First-principles data

UPdCu4 (F-43m), neutral Pd vacancy, 24-atom cell, from the pure elements; PET-MAD-S 1.6+D3(BJ) (machine-learned potential); ΔEf: 3.3 eV
Hf2Ge (No. 140), (1 0 1) surface, t_film = 6.1 Å; LDA; electronic DOS in a window of about ±0.2 eV centered on the Fermi energy: 0.945 states/eV per atom
Ti4MoAl3 (No. 123), point defect V_Ti (q = 0), 32-atom cell, μi = μi(pure element); SOGGA (remark: doubtful: it includes the strain energy of another functional's geometry); ΔEf: 2.0 eV
Hf6CuZn5 (No. 12); LDA; electronic DOS in a window of about ±0.4 eV centered on the Fermi energy: 0.726 states/eV per atom